Calculated properties

[PW6B95-D3(BJ)//ωB97X-D3(BJ)] oxidative addition W(CO)₅(g) + HBr(g) → WHBr(CO)₅(g) (remark: the same calculation in ωB97M-V missed its lab check on activation energies; part of the path wasn't followed, so the barrier may be higher): transition-state enthalpy at 298 K (relative to the separated reactants, singlet path, step 1 of 2) = -53.8 kJ/mol
[PW6B95-D3(BJ)//ωB97X-D3(BJ)] gas-phase reaction Ru(C2H5)Cp(CO)2 + SiH3OH → Ru(OSiH3)Cp(CO)2 + C2H6, second reactant: a molecular model of a lone silanol, in its smallest model; surface modeled: silica (remark: not checked against measurements): transition-state enthalpy at 298 K (relative to the separated reactants, singlet path, step 1 of 2) = 150.9 kJ/mol